First-principles data

With transition-state theory on optB88-vdW//r²SCAN+rVV10, we obtain for H2 adsorbed on a full inhibitor layer of 1,2,4-triazole (bound by triazole + OH* → C2H2N3* + H2O; 3.4 per nm²) on a-SiO$_2$ (4.1 OH/nm²) (surface cell area 1.45 nm², p = 10 Pa) (remark: r2SCAN+rVV10 missed its lab check on layers' densities and losses; one patch of a glass that a learned potential made; the slab has a lower form) a log10(θ) at adsorption-desorption equilibrium for the intact molecule, 250 °C, reactions ignored of -7.5. With transition-state theory on r²SCAN+rVV10, we obtain for WCl5 adsorbed on a full inhibitor layer of acetylacetone (enol) (bound by Hacac → C5H7O2* + ½ H2; 2.7 per nm²), less one molecule per cell, on bare W(110) slab (surface cell area 1.48 nm², p = 10 Pa) (remark: not checked against measurements; with estimated vibrations) a log10(θ) at adsorption-desorption equilibrium for the intact molecule, 400 °C, reactions ignored of 0.0. Calculations on MoO2Cl2 adsorbed on a-Ta$_2$O$_5$ (4.7 OH/nm²) (surface cell area 1.27 nm², p = 10 Pa) with transition-state theory on optB88-vdW//r²SCAN+rVV10 (remark: not checked against measurements; includes a surface proton's move; one patch of a glass that a learned potential made; the slab has a lower form) yield a log10(θ) at adsorption-desorption equilibrium for the intact molecule, 250 °C, reactions ignored of -0.1. With transition-state theory on optB88-vdW//r²SCAN+rVV10, we obtain for bis(ethylcyclopentadienyl)ruthenium adsorbed on a full inhibitor layer of butylphosphonic acid (bound by BuPO3H2 + OH* → PC4H10O3* + H2O; 3.3 per nm²), less one molecule per cell, on a-HfO$_2$ (6.7 OH/nm²) (surface cell area 1.19 nm², p = 10 Pa) (remark: not checked against measurements; one patch of a glass that a learned potential made; with estimated vibrations) a log10(θ) at adsorption-desorption equilibrium for the intact molecule, 250 °C, reactions ignored of -0.1. Calculations on MoO2Cl2 adsorbed on a full inhibitor layer of butanal (bound by butanal → C4H7O* + ½ H2; 5.6 per nm²), less one molecule per cell, on clean (100) surface of TiN (surface cell area 1.78 nm², p = 10 Pa) with transition-state theory on r²SCAN+rVV10 (remark: not checked against measurements; with estimated vibrations) yield a log10(θ) at adsorption-desorption equilibrium for the intact molecule, 400 °C, reactions ignored of -0.1. With transition-state theory on optB88-vdW//r²SCAN+rVV10, we obtain for bis(ethylcyclopentadienyl)ruthenium adsorbed on 4H-SiC(0001), with one OH on each top Si atom (0.98 nm² cell, gas at 10 Pa) (remark: not checked against measurements; on the hexagonally stacked one of this polytype's two terraces) a log10(θ) at adsorption-desorption equilibrium for the intact molecule, 250 °C, reactions ignored of -4.6. With transition-state theory on rev-vdW-DF2//r²SCAN+rVV10, we obtain for RuO4 adsorbed on a full inhibitor layer of trimethoxy(propyl)silane (bound by Si(nPr)(OMe)3 → SiC6H15O3* + ½ H2; 1.9 per nm²) on bare Ru(0001) slab (surface cell area 1.57 nm², p = 10 Pa) (remark: not checked against measurements; its electronic state is in doubt; with estimated vibrations) a log10(θ) at adsorption-desorption equilibrium for the intact molecule, 250 °C, reactions ignored of 0.0. Calculations on bis(cyclopentadienyl)dimethylhafnium adsorbed on (0001) surface of β-Si$_3$N$_4$ with 6.0 OH and 6.0 NH groups per square nanometre (surface cell area 1.50 nm², p = 10 Pa) with transition-state theory on r²SCAN+rVV10 (remark: not checked against measurements; the slab has a lower form) yield a log10(θ) at adsorption-desorption equilibrium for the intact molecule, 250 °C, reactions ignored of -8.0. Calculations on bis(tert-butylimido)bis(dimethylamido)molybdenum adsorbed on a full inhibitor layer of acetylacetone (enol) (bound by Hacac + OH* → C5H7O2* + H2O; 3.6 per nm²) on a-Al$_2$O$_3$ (7.2 OH/nm²) (surface cell area 1.11 nm², p = 10 Pa) with transition-state theory on optB88-vdW//r²SCAN+rVV10 (remark: not checked against measurements; crowded by its periodic images; one patch of a glass that a learned potential made; the slab has a lower form; with estimated vibrations) yield a log10(θ) at adsorption-desorption equilibrium for the intact molecule, 250 °C, reactions ignored of -5.4. Calculations on tetrakis(dimethylamido)hafnium adsorbed on a full inhibitor layer of ethanol (bound by EtOH → C2H5O* + ½ H2; 4.7 per nm²) on bare Cu(111) (1.48 nm² cell, gas at 10 Pa) with transition-state theory on r²SCAN+rVV10 (remark: not checked against measurements; with estimated vibrations) yield a log10(θ) at adsorption-desorption equilibrium for the intact molecule, 250 °C, reactions ignored of -9.9. With transition-state theory on optB88-vdW//r²SCAN+rVV10, we obtain for bis(acetylacetonato)dioxomolybdenum adsorbed on a full inhibitor layer of acetic acid (bound by AcOH → C2H3O* + O* + ½ H2; 3.9 per nm²), less one molecule per cell, on bare Mo(110) (1.54 nm² cell, gas at 10 Pa) (remark: not checked against measurements; with estimated vibrations) a log10(θ) at adsorption-desorption equilibrium for the intact molecule, 250 °C, reactions ignored of 0.0. With transition-state theory on HSE06-D3(BJ)//r²SCAN+rVV10, we obtain for tricarbonyl(1,3-cyclohexadiene)ruthenium adsorbed on amorphous MoO3 with 4.1 OH per nm² (a model of molybdenum's native oxide) (1.46 nm² cell, gas at 10 Pa) (remark: not checked against measurements; an electron probably moves on adsorption; one patch of a glass that a learned potential made) a log10(θ) at adsorption-desorption equilibrium for the intact molecule, 250 °C, reactions ignored of -6.5. With transition-state theory on optB88-vdW//r²SCAN+rVV10, we obtain for methylsilane adsorbed on clean p(2×2)-reconstructed Si$_{0.5}$Ge$_{0.5}$(100) surface with asymmetric dimers (surface cell area 1.22 nm², p = 10 Pa) (remark: not checked against measurements; one random arrangement of the alloy) a log10(θ) at adsorption-desorption equilibrium for the intact molecule, 250 °C, reactions ignored of -6.6.